Computed values

Calculations on MgZn2CdSTe3 (Pm) with LAK (remark: doubtful: it includes the strain energy of another functional's geometry) yield an energy of mixing from MgZn3STe3 and MgCd3STe3 in the Pm structure of -21.03 meV/atom.